* monoclinic zirconia [P2_1/c, no. 14], Be_{Zr} center, charge -1, spin 1/2, about C1 symmetry, nucleus: Zr with 7 O at 2.04 to 2.27 Å, 2.27 Å from the atom with the most spin: DFT-HSE06 (remark: this charge is never the stable one) quadrupole coupling eQVzz/h of ⁹¹Zr -25.4 MHz, field-gradient asymmetry η 0.20, net spin on the atom (in its Voronoi cell) -0.006 electrons, net s spin on the atom (in its PAW sphere) -0.001 electrons, net p spin on the atom (in its PAW sphere) -0.001 electrons, net d spin on the atom (in its PAW sphere) -0.004 electrons
* HfZrO4 (HZO) [Pc, no. 7], Sr_{Hf}–Y_{Hf} center, polar orthorhombic phase, Hf and Zr in alternate (001) planes, charge 0, spin 1/2, about C1 symmetry, nucleus: Zr with 7 O at 2.06 to 2.23 Å, 2.13 Å from the atom with the most spin: DD-PBE0 on HSE06 geometries (remark: a lower, rearranged state exists) quadrupole coupling eQVzz/h of ⁹¹Zr 29.9 MHz, net spin on the atom (in its Voronoi cell) -0.021 electrons